First-principles data

| Compound | Case | Theory | Remark | Transition-state Bader charge of the reacting oxygen atom [e] | Transition-state Bader charge of the reacting hydrogen atom [e] | Transition-state Bader charge of the reacting indium atom [e] | Transition-state Bader charge of the reacting carbon atom [e] |
|---|---|---|---|---|---|---|---|
| amorphous SiO2 with 4.1 OH per nm² | reaction O-H* + InMe3 → O-InMe2* + CH4 (first ligand exchange), 1.45 nm² cell | r2SCAN+rVV10 | one patch of a glass that a learned potential made; charges from the smooth valence density | -1.48 | 0.51 | 1.30 | -0.49 |